{"formula": "Sr2ZnSi3", "sg": "Cm", "xc": "PBEsol", "resistivity at 300 K [μΩ cm]": 90}
{"formula": "MnPd2Pb", "sg": "Fm-3m", "case": "+1.2% biaxial strain in the (001) plane", "xc": "LAK", "net moment [μB per atom]": 1.1}
{"formula": "ordered In0.5Ga0.5P", "sg": "Cmmm, No. 65", "case": "under 1.5 GPa pressure", "xc": "N12", "static permittivity": 11}
{"formula": "intermetallic TaAl", "sg": "P2_13, No. 198", "xc": "rMS-RPBEl", "density of states within about 0.2 eV of the Fermi level [states/eV per atom]": 0.811}
{"formula": "AlZrZnSn", "sg": "Pmmm", "xc": "PBEsol", "lowest optical phonon at the zone centre (negative if imaginary) [cm⁻¹]": 118.2, "electron-phonon coupling constant λ": 0.632, "electrons' mean free path at 300 K [nm]": 6.049}
{"formula": "ZnHgS2", "sg": "P3m1", "case": "on the lattice of ZnHgSe2", "xc": "HSE06", "calculated band gap [eV]": 1.0}
{"formula": "intermetallic V2CuGa", "sg": "Pmmm, No. 47", "xc": "PET-MAD-S 1.6 (machine-learned potential)", "bulk modulus [GPa]": 171}
{"formula": "strontium zirconium niobium oxide Sr2ZrNbO6", "sg": "Pm, No. 6", "case": "in the Sr2ZrTiO6 lattice", "xc": "PBEsol+DMFT", "largest lasting moment of a d shell in the paramagnet [μB]": 0.852, "largest instantaneous moment of a d shell [μB]": 1.522}
{"formula": "TaAsO5", "sg": "P4/nmm", "xc": "HSE06+BSE", "binding energy of the lowest direct exciton [eV]": 0.821, "energy of the lowest bright exciton [eV]": 5.189, "refractive index at 589 nm with excitons": 2.092}
{"formula": "Mo3TiSi2C6", "sg": "P3m1, No. 156", "xc": "MACE-MPA-0 (machine-learned potential)", "energy of formation [eV per atom]": 0.2}
{"formula": "ordered Mg0.5Zn0.5S0.25Se0.75", "sg": "R3m, No. 160", "xc": "r2SCAN", "lowest optical phonon at the zone centre (negative if imaginary) [cm⁻¹]": 42.97}
{"formula": "L12 Ni3Ge", "xc": "rSCAN", "mean Fermi velocity [10⁵ m/s]": 1.525}